Computed values

crystal	symmetry	case	functional	remark	defect formation energy [eV]
H2MnO2	C2/m	neutral O vacancy, 30-atom cell, from the pure elements	LDA	doubtful: it includes the strain energy of another functional's geometry	4.13